Computed values

Formula & Symmetry & Theory & Average electron effective mass [mₑ] \\
\hline
Rb3BiSe4 & I-43m & LDA & 0.46 \\
CsPbSbBr$_6$ & P312 & PBEsol & 0.64 \\
Al2MgSSeTe2 & P1 & r2SCAN & 0.33 \\
AuF (gold(I) fluoride) & I4$_1$/amd & PBEsol & 1.53 \\